DFT results

NiCuAl (space group Cmcm) | r2SCAN meta-GGA | work of adhesion to Zn(0001) by r2SCAN 2.00 J/m² | wetting ratio with Zn(0001) by r2SCAN 2.572
monoclinic Mo2NiP (space group C2/m, #12) | r2SCAN meta-GGA | work of adhesion to Zn(0001) by r2SCAN 2.00 J/m²
monoclinic CoGe | r2SCAN meta-GGA | work of adhesion to Zn(0001) by r2SCAN 1.70 J/m² | energy of the interface with Zn(0001) by r2SCAN 0.39 J/m² | wetting ratio with Zn(0001) by r2SCAN 2.178